{"formula": "ordered AlP0.25As0.5Sb0.25", "sg": "Pmm2", "case": "+2.4% uniaxial strain along [100], other dimensions held", "xc": "PBE+D4", "strain energy E_s [meV per atom]": 5.384, "stress along the uniaxial loading direction (positive for tension) [GPa]": 2.973}
{"formula": "BiNbN2Cl2", "sg": "Cmmm", "xc": "RPBE", "remark": "doubtful: the k-mesh, or the interpolation on it, may be too coarse", "mean density of states in a window of roughly ±0.2 eV centred on E_F [states/eV per atom]": 0.213}
{"formula": "SiGe", "sg": "P3m1", "xc": "LDA", "V/N [A^3/atom]": 20.6}
{"formula": "As2Te3", "case": "sheet", "xc": "LDA+SOC", "ionization energy [eV]": 4.91}
{"formula": "Zn3SSe2", "sg": "P3m1", "case": "+1% uniaxial strain along [1-100]", "xc": "PBEsol", "V/N [A^3/atom]": 21.4}
{"formula": "TaMoSe3Te", "sg": "P3m1", "xc": "PBE", "mean density of states in a window of roughly ±0.2 eV centred on E_F [states/eV per atom]": 0.631}
{"formula": "GeTiO4", "sg": "Cmmm", "xc": "GW (G₀W₀@PBE)", "calculated band gap E_g [eV]": 2.85}
{"formula": "YScAlN3", "sg": "P3m1", "case": "+0.8% uniaxial strain along [1-100]", "xc": "PBE", "V/N [A^3/atom]": 11.6}